Computed values

Formula	Case	Method	Remark	Result
amorphous In-Ga-Zn oxide (In:Ga:Zn = 2:2:1)	Ga atom (neighbours O at 1.84, 1.88, 1.93, 2.01 and 2.11 Å; nearest metal Zn at 3.02 Å), defect-free, quenched sample 5	r²SCAN	not checked against measurements; a learned potential made the glass	initial-state Ga 1s binding-energy shift (relative to its element's mean in the defect-free film) -0.36 eV
non-crystalline In-Ga oxide of metal composition In:Ga = 1:1	Ga atom (bonded to 4 O; 3.54 Å from the defect) at interstitial H (charge +1; as a hydroxyl; nearest metals Ga at 2.4 Å, In at 2.6 Å, Ga at 2.9 Å, In at 3.0 Å and In at 3.2 Å)	r²SCAN	not checked against measurements; a learned potential made the glass; without the cell's charged background, about 0.2 eV higher per unit of positive charge; with the core hole its sign may differ	initial-state Ga 1s binding-energy shift (relative to its element's mean in the defect-free film) -0.15 eV; initial-state Ga 1s binding-energy shift (relative to the same atom without the defect) 0.06 eV
In-Ga-Zn oxide (amorphous, 2:1:2 metal atomic ratio)	Ga atom (bonded to 5 O; 3.86 Å from the defect) at interstitial H (charge -1; as a hydroxyl; nearest metals Zn at 2.3 Å, In at 2.5 Å, Zn at 2.5 Å, In at 2.6 Å and Ga at 2.7 Å)	r²SCAN	not checked against measurements; a learned potential made the glass; it may ionize in a larger cell; metals trap two of the electrons, and in HSE06 such forms are almost never as stable as charge +1; includes a lasting rearrangement of the glass; without the cell's charged background, about 0.2 eV higher per unit of positive charge; with the core hole its sign may differ	initial-state Ga 1s binding-energy shift (relative to its element's mean in the defect-free film) -0.12 eV; initial-state Ga 1s binding-energy shift (relative to the same atom without the defect) -0.09 eV
low-density non-crystalline InGaZnO4 (mass density 5.53 g/cm³)	Ga atom (bonded to 4 O; 3.61 Å from the defect) at interstitial H (charge -1; as a hydroxyl; nearest metals Zn at 2.4 Å, Zn at 2.6 Å, In at 2.8 Å, Zn at 3.2 Å and In at 3.3 Å)	r²SCAN	not checked against measurements; a learned potential made the glass; metals trap two of the electrons, and in HSE06 such forms are almost never as stable as charge +1; without the cell's charged background, about 0.2 eV higher per unit of positive charge; with the core hole its sign may differ	initial-state Ga 1s binding-energy shift (relative to its element's mean in the defect-free film) -0.16 eV; initial-state Ga 1s binding-energy shift (relative to the same atom without the defect) 0.06 eV
non-crystalline Ga2O3	Ga atom (bonded to 4 O; 3.14 Å from the defect) at an O vacancy (charge 0; the missing O was bonded to 3 Ga; nearest metals Ga at 1.5 Å, Ga at 1.7 Å, Ga at 2.0 Å, Ga at 2.8 Å and Ga at 3.1 Å)	r²SCAN	not checked against measurements; a learned potential made the glass; with the core hole its sign may differ	initial-state Ga 1s binding-energy shift (relative to its element's mean in the defect-free film) 0.41 eV; initial-state Ga 1s binding-energy shift (relative to the same atom without the defect) -0.05 eV
amorphous In-Ga-Zn oxide (In:Ga:Zn = 2:1:1)	Ga atom (bonded to 4 O; 3.75 Å from the defect) at an O vacancy holding two H (charge 0; as two H on metals; the missing O was bonded to 2 In and 2 Zn; nearest metals Zn at 2.0 Å, In at 2.1 Å, In at 2.2 Å, Zn at 2.5 Å and Zn at 3.4 Å)	r²SCAN	not checked against measurements; a learned potential made the glass; with the core hole its sign may differ	initial-state Ga 1s binding-energy shift (relative to its element's mean in the defect-free film) 0.09 eV; initial-state Ga 1s binding-energy shift (relative to the same atom without the defect) 0.15 eV
amorphous In-Ga-Zn oxide (In:Ga:Zn = 1:3:6)	Ga atom (bonded to 4 O; 3.54 Å from the defect) at an O vacancy holding one H (charge +1; as H on metal; the missing O was bonded to 2 Ga and 1 Zn; nearest metals Ga at 1.8 Å, Zn at 2.3 Å, Ga at 2.3 Å, Zn at 3.1 Å and Ga at 3.1 Å)	r²SCAN	not checked against measurements; a learned potential made the glass; without the cell's charged background, about 0.2 eV higher per unit of positive charge; with the core hole its sign may differ	initial-state Ga 1s binding-energy shift (relative to its element's mean in the defect-free film) 0.10 eV; initial-state Ga 1s binding-energy shift (relative to the same atom without the defect) 0.06 eV
amorphous In-Ga-Zn oxide (In:Ga:Zn = 1:2:1)	Ga atom (bonded to 5 O; 3.85 Å from the defect) at interstitial H (charge -1; as H on metal; nearest metals Ga at 1.7 Å, Zn at 1.7 Å, Ga at 2.5 Å, Zn at 2.7 Å and Ga at 3.0 Å)	r²SCAN	not checked against measurements; a learned potential made the glass; usually not the lowest form at this charge; includes a lasting rearrangement of the glass; without the cell's charged background, about 0.2 eV higher per unit of positive charge; with the core hole its sign may differ	initial-state Ga 1s binding-energy shift (relative to its element's mean in the defect-free film) 0.07 eV; initial-state Ga 1s binding-energy shift (relative to the same atom without the defect) 0.02 eV
non-crystalline In-Ga oxide of metal composition In:Ga = 1:5	Ga atom (bonded to 4 O; to 5 O without the defect; 2.17 Å from the defect) at an O vacancy (charge 0; the missing O was bonded to 3 Ga; nearest metals Ga at 1.5 Å, Ga at 1.6 Å, Ga at 2.2 Å, Ga at 3.5 Å and Ga at 3.9 Å)	r²SCAN	not checked against measurements; a learned potential made the glass; with the core hole its sign may differ	initial-state Ga 1s binding-energy shift (relative to its element's mean in the defect-free film) 0.24 eV; initial-state Ga 1s binding-energy shift (relative to the same atom without the defect) 0.44 eV
amorphous Ga-Zn oxide (Ga:Zn = 5:1)	Ga atom (bonded to 4 O; 3.91 Å from the defect) at interstitial H (charge +1; as a hydroxyl; nearest metals Ga at 2.4 Å, Ga at 2.6 Å, Ga at 2.6 Å, Ga at 2.8 Å and Ga at 3.4 Å)	r²SCAN	not checked against measurements; a learned potential made the glass; includes a lasting rearrangement of the glass; without the cell's charged background, about 0.2 eV higher per unit of positive charge; with the core hole its sign may differ	initial-state Ga 1s binding-energy shift (relative to its element's mean in the defect-free film) -0.18 eV; initial-state Ga 1s binding-energy shift (relative to the same atom without the defect) -0.08 eV
amorphous Ga-Zn oxide (Ga:Zn = 1:1)	Ga atom (bonded to 4 O; 3.38 Å from the defect) at an O vacancy (charge +2; the missing O was bonded to 2 Ga and 1 Zn; nearest metals Ga at 1.9 Å, Ga at 2.0 Å, Zn at 2.2 Å, Zn at 3.1 Å and Ga at 3.2 Å)	r²SCAN	not checked against measurements; a learned potential made the glass; without the cell's charged background, about 0.2 eV higher per unit of positive charge; with the core hole its sign may differ	initial-state Ga 1s binding-energy shift (relative to its element's mean in the defect-free film) -0.07 eV; initial-state Ga 1s binding-energy shift (relative to the same atom without the defect) 0.04 eV
non-crystalline Ga-Zn oxide of metal composition Ga:Zn = 2:1	Ga atom (bonded to 6 O; 3.88 Å from the defect) at interstitial H (charge -1; as H on metal; nearest metals Zn at 1.7 Å, Zn at 1.8 Å, Zn at 1.9 Å, Ga at 3.1 Å and Ga at 3.5 Å)	r²SCAN	not checked against measurements; a learned potential made the glass; usually not the lowest form at this charge; includes a lasting rearrangement of the glass; without the cell's charged background, about 0.2 eV higher per unit of positive charge; with the core hole its sign may differ	initial-state Ga 1s binding-energy shift (relative to its element's mean in the defect-free film) -0.09 eV; initial-state Ga 1s binding-energy shift (relative to the same atom without the defect) 0.22 eV
In-Ga-Zn oxide (amorphous, 5:1:3 metal atomic ratio)	Ga atom (bonded to 4 O; 2.92 Å from the defect) at an O vacancy holding two H (charge +2; as one H on metal and a hydroxyl; the missing O was bonded to 3 In and 1 Ga; nearest metals Ga at 1.8 Å, In at 2.3 Å, In at 2.3 Å, In at 2.3 Å and In at 3.5 Å)	r²SCAN	not checked against measurements; a learned potential made the glass; without the cell's charged background, about 0.2 eV higher per unit of positive charge; with the core hole its sign may differ	initial-state Ga 1s binding-energy shift (relative to its element's mean in the defect-free film) 0.03 eV; initial-state Ga 1s binding-energy shift (relative to the same atom without the defect) 0.04 eV
In-Ga-Zn oxide (amorphous, 5:1:6 metal atomic ratio)	Ga atom (bonded to 5 O; 3.58 Å from the defect) at an O vacancy holding one H (charge -1; as H on metal; the missing O was bonded to 3 In; nearest metals In at 1.9 Å, In at 2.2 Å, In at 2.4 Å, In at 2.5 Å and Ga at 3.6 Å)	r²SCAN	not checked against measurements; a learned potential made the glass; it may ionize in a larger cell; metals trap two of the electrons, and in HSE06 such forms are almost never as stable as charge +1; includes a lasting rearrangement of the glass; without the cell's charged background, about 0.2 eV higher per unit of positive charge; with the core hole its sign may differ	initial-state Ga 1s binding-energy shift (relative to its element's mean in the defect-free film) 0.38 eV; initial-state Ga 1s binding-energy shift (relative to the same atom without the defect) 0.26 eV
non-crystalline In-Ga oxide of metal composition In:Ga = 1:2	Ga atom (bonded to 4 O; 2.41 Å from the defect) at an O vacancy holding two H (charge +2; as one H on metal and a hydroxyl; the missing O was bonded to 4 Ga; nearest metals Ga at 1.8 Å, Ga at 2.0 Å, Ga at 2.2 Å, Ga at 2.2 Å and Ga at 3.3 Å)	r²SCAN	not checked against measurements; a learned potential made the glass; without the cell's charged background, about 0.2 eV higher per unit of positive charge; with the core hole its sign may differ	initial-state Ga 1s binding-energy shift (relative to its element's mean in the defect-free film) 0.74 eV; initial-state Ga 1s binding-energy shift (relative to the same atom without the defect) 0.38 eV
non-crystalline Ga-Zn oxide of metal composition Ga:Zn = 1:5	Ga atom (bonded to 4 O; 3.73 Å from the defect) at interstitial H (charge -1; as a hydroxyl; nearest metals Ga at 2.4 Å, Zn at 2.5 Å, Zn at 2.5 Å, Zn at 2.6 Å and Zn at 3.0 Å)	r²SCAN	not checked against measurements; a learned potential made the glass; it may ionize in a larger cell; metals trap two of the electrons, and in HSE06 such forms are almost never as stable as charge +1; includes a lasting rearrangement of the glass; without the cell's charged background, about 0.2 eV higher per unit of positive charge; with the core hole its sign may differ	initial-state Ga 1s binding-energy shift (relative to its element's mean in the defect-free film) -0.30 eV; initial-state Ga 1s binding-energy shift (relative to the same atom without the defect) -0.06 eV